Computed values

DFT (PBEsol) run on RhNiAl₂ intermetallic (P4/mmm), uniaxial [001] strain of +2.4% finished: D(E) averaged from about 0.2 eV below to about 0.2 eV above E_F = 0.403 states/eV per atom, Fermi velocity averaged over the Fermi surface = 4.857 10⁵ m/s, strain energy = 2.411 meV/atom, uniaxial tensile stress (negative in compression) = 2.478 GPa
MACE-MPA-0 (machine-learned potential) run on InGaN2 (P3m1), -1.5% uniaxial strain along [11-20] (remark: without LO-TO splitting) finished: highest phonon wavenumber at q = 0 (without LO–TO splitting) = 639 1/cm
DFT (PBE) run on aluminum gallium nitride (AlGaN₂) (R-3m) finished: K_0 = 231 GPa
DFT (r2SCAN) run on Fe₂Co₅Ni intermetallic (P4/mmm) (remark: doubtful: it includes the strain energy of another functional's geometry) finished: formation energy per atom = 0.0 eV per atom
DFT (r2SCAN) run on GeSb₂Te₄ (GST124), two-dimensional crystal finished: average in-plane Young's modulus Y_2D = 94.57 N/m
DFT (r2SCAN) run on vanadium silver oxide (V₂AgO₄) (I4₁/amd), FM state (remark: doubtful: it includes the strain energy of another functional's geometry) finished: formation energy per atom = -2.1 eV per atom
DFT (PBEsol) run on SiO₂ (silica) (Fddd), uniaxial [001] strain of +2.4% finished: CBM effective mass = 0.52 m₀; vs measured: SiO2 (amorphous): electron mass = 0.5 m_e (film, tunnelling effective mass, thermally grown thin oxide, Fowler-Nordheim tunnelling)
WC run on zincblende lithium chloride (remark: doubtful: it includes the strain energy of another functional's geometry) finished: E − E_rocksalt = 22.85 meV/atom
DFT (r2SCAN) run on B2 WMo (remark: without LO-TO splitting) finished: highest phonon wavenumber at q = 0 (without LO–TO splitting) = 188 1/cm
MACE-MPA-0 (machine-learned potential) run on molybdenum boride (Mo₅B₆) (Cmmm), -3% equibiaxial strain in (001) finished: atomic volume = 10 Å3/atom
SevenNet-0 (machine-learned potential) run on magnesium zinc sulfide (MgZnS₂) (P-4m2) finished: softest optical mode frequency at q = 0 (negative if unstable) = 111.8 1/cm
SevenNet-0 (machine-learned potential) run on BAlAsSb (Pm) (remark: without LO-TO splitting) finished: highest phonon wavenumber at q = 0 (without LO–TO splitting) = 596 1/cm
DFT (PBEsol) run on sodium titanium oxide (Na₂TiO₃) (C2/c), uniaxial [001] strain of +1%, laterally clamped finished: CBM effective mass = 2.67 m₀
PBE+U run on Ni₆OF₁₁ (Amm2) finished: formation energy per atom = -2.2 eV per atom
DFT (PBEsol) run on Cd₂BVO₆ (R3) finished: atomic volume = 11 Å3/atom
LDA+U run on vanadium molybdenum oxide (V₂MoO₆) (P4₂/mnm) finished: D(E) averaged from about 0.4 eV below to about 0.4 eV above E_F = 0.332 states/eV per atom, degree of spin polarisation around E_F = -5.18 %, highest spin magnetic moment among all atomic sites = 1.108 μB
PBE+D3(BJ) run on NbMoS₃Se (P3m1) finished: product of resistivity and electron mean free path along the c direction = 143.2 10⁻¹⁶ Ω m²
r²SCAN+D3(BJ) run on In3AlP4 (Cm), on the lattice of Ga3AlP4 finished: CBM effective mass = 0.33 m₀
PET-OMat-S (machine-learned potential) run on vanadium tungsten nitride (VWN₂) (P-6m2) finished: formation energy per atom = -0.8 eV per atom
DFT (PBEsol) run on MnSe (manganese selenide) (R-3m) finished: highest spin magnetic moment among all atomic sites = 4.074 μB
DFT (PBEsol) run on hafnium titanium nitride (HfTi₂N₃) (C2/m), Immm ordered phase finished: D(E) averaged from about 0.4 eV below to about 0.4 eV above E_F = 0.410 states/eV per atom
DFT (r2SCAN) run on RhCuAl₄ intermetallic (Cmmm), at 15 GPa finished: D(E) averaged from about 0.2 eV below to about 0.2 eV above E_F = 0.346 states/eV per atom
PET-OMat-S (machine-learned potential) run on CuPt-ordered InGaSb₂ (R3m), +1.2% equibiaxial strain in (0001) finished: softest optical mode frequency at q = 0 (negative if unstable) = 29.79 1/cm
DFT (PBE) run on ScTaO₄ (scandium tantalate) (P-4m2), using the TiTaO₄ cell parameters finished: mean nearest-neighbour (NN) spacing = 2.018 Å, mean distance between the scandium site and the 4 closest atoms = 2.055 Å